First-principles data

formula & space group & case & method & result \\
\hline
Cd₁₁Pt(CN₂)₁₂ & C2/m & (101)-oriented surface & r2SCAN & surface energy 0.36 J/m2 \\
Bi₄HgSe₇ & C2/m & (203̄)-oriented surface & the study of adsorption in HSE06 (starting from r2SCAN+rVV10's structures) & adsorption energy of CO by HSE06 -0.09 eV \\
Sc4TaN5 & P63/mmc & - & r2SCAN+rVV10 & bulk modulus 248 GPa \\
Sc₂InSe & P6₃/mmc & - & r2SCAN & density 5.23 g/cm³; energy above competing phases 62 meV/atom; cohesive energy 4.37 eV/atom; states at Fermi level 0.60 per eV per atom \\